Simulation summary

According to r2SCAN meta-GGA, Rh6Ta7 in R-3m has a lattice parameter along the a axis of 5.206 Å, a length of lattice vector c of 26.65 Å, a crystallographic density D_x of 15.01 g cm⁻³, a mean nearest-neighbour distance of 2.635 Å and a shortest nearest-neighbor distance of 2.564 Å.

At the r2SCAN meta-GGA level, Zn replacing Pd (next to 8 Ni and 4 Pd) in Ni4Pd3Pt in C2/m (1 out of 12) (remark: doubtful: the cells may differ in a second way, such as a distortion that only some of them made, so their differences needn't come from the stated change) shows a lattice parameter along the a axis of 5.375 Å, a unit-cell parameter b of 5.377 Å, a length of lattice vector c of 7.657 Å and a ΔV_atom/V_atom of -0.367 %.

According to DFT (PBEsol), Bi2InSbTe6 in Imm2 has a lattice parameter along the a axis of 4.422 Å, a unit-cell parameter b of 6.337 Å, a length of lattice vector c of 22.46 Å, a crystallographic density D_x of 7.493 g cm⁻³, a mean nearest-neighbour distance of 3.087 Å and a shortest nearest-neighbor distance of 3.021 Å.

At the r2SCAN meta-GGA level, IrO4Sc in P2_1/c shows a lattice parameter along the a axis of 7.388 Å, a unit-cell parameter b of 5.118 Å and a length of lattice vector c of 7.171 Å.

According to DFT (PBEsol), a (100)-oriented film of BiNY2 (thickness ≈ 11 Å, indices referred to the ordered cell) has a lattice parameter along the a axis of 4.508 Å, a unit-cell parameter b of 8.929 Å, a mean nearest-neighbour distance of 2.452 Å and a height difference Δz between the highest and lowest atoms of 9.286 Å.

At the r2SCAN meta-GGA level, Ga replacing B in B2Ca3GePd9 in P-3m1 (1 out of 4) shows a lattice parameter along the a axis of 5.764 Å, a length of lattice vector c of 9.291 Å, a ⟨d⟩ from the doped site to its 6 NNs of 2.504 Å and a ΔV_atom/V_atom of 4.793 %.

At the r2SCAN meta-GGA level, In replacing Ca in cubic antiperovskite Ca3OSn (1 out of 21) shows a lattice parameter along the a axis of 4.822 Å, a ⟨d⟩ from the doped site to its 2 NNs of 2.621 Å and a ΔV_atom/V_atom of 0.281 %.

At the r2SCAN meta-GGA level, F replacing N (site 2 of 2) in MoN6Sc5 in C2/m (1 out of 18) shows a lattice parameter along the a axis of 5.453 Å, a unit-cell parameter b of 9.457 Å, a length of lattice vector c of 5.455 Å, a ⟨d⟩ from the doped site to its 6 NNs of 2.371 Å and a ΔV_atom/V_atom of 0.878 %.

According to r2SCAN meta-GGA, Mn replacing Fe (site 2 of 3) in Fe3Li4NbO12 in P2 (1 out of 6) (remark: not the ground state) has a lattice parameter along the a axis of 4.812 Å, a unit-cell parameter b of 8.124 Å, a length of lattice vector c of 4.886 Å, a ⟨d⟩ from the doped site to its 6 NNs of 1.880 Å and a ΔV_atom/V_atom of 0.546 %.

According to r2SCAN meta-GGA, N substituting for O (site 2 of 4) in BaPbZr2O6 in Cm (1 in 24) has a lattice parameter along the a axis of 5.948 Å, a unit-cell parameter b of 5.899 Å, a length of lattice vector c of 8.404 Å, a ⟨d⟩ from the doped site to its 3 NNs of 2.332 Å and a ΔV_atom/V_atom of -0.285 %.

According to DFT (PBEsol), Heusler AlCo2Nb in Fm-3m has a lattice parameter along the a axis of 5.890 Å, a crystallographic density D_x of 7.727 g cm⁻³, a mean nearest-neighbour distance of 2.551 Å and an average bond length from Nb to its 8 closest atoms of 2.551 Å. In the lab, it shows a = 5.935 Å (L2_1).

According to r2SCAN meta-GGA, P replacing Sb in BaBiMg2Sb in P3m1 (1 out of 9) has a lattice parameter along the a axis of 4.813 Å, a length of lattice vector c of 8.220 Å, a ⟨d⟩ from the doped site to its 4 NNs of 2.699 Å and a ΔV_atom/V_atom of -1.300 %.